First-principles data

PBEsol predicts that HfO<sub>2</sub> in the polar orthorhombic Pca2_1 phase ((011) layer strained biaxially by 0%, no domain walls, long axis as 1 and polarization direction as 3, fluorite taken as the nonpolar reference) (remark: not checked against measurements) has a piezoelectric constant d33,f of a clamped film (along its normal) of -1.33 pm/V.

PBEsol predicts that ZrO<sub>2</sub> (Pca2₁) doped with Sn at 18.8% of the cation sublattice (zero external stress, one Zr<sub>26</sub>Sn<sub>6</sub>O<sub>64</sub> SQS supercell, one domain, index 1 for the long axis and 3 for the polar axis, pointing along P relative to fluorite) (remark: not checked against measurements) has a piezoelectric constant d33,f of a clamped film (along c) of -8.14 pm/V.

r2SCAN+rVV10 predicts that wurtzite GaN with In on 16.7% of the cation sites ((0001) film at -3% biaxial strain, one quasi-random Ga40In8N48 cell, single domain) (remark: this method missed its lab check) has a piezoelectric constant d33,f of a clamped film (along its normal) of 1.30 pm/V.

r2SCAN predicts that polar orthorhombic (Pca21) Hf<sub>0.5</sub>Zr<sub>0.5</sub>O<sub>2</sub> with Sr on 3.12% of the cation sites and compensating vacancies on 1.56% of the O sites ((111) thin film under -1% epitaxial strain, equal biaxial, one Zr<sub>16</sub>Hf<sub>15</sub>SrO<sub>63</sub> SQS supercell, single-domain, Cartesian 1 along the longest lattice vector of the polar cell, 3 along +P with fluorite as the zero of polarization) (remark: not checked against measurements) has a piezoelectric constant d33,f of a clamped film (along its normal) of -3.53 pm/V.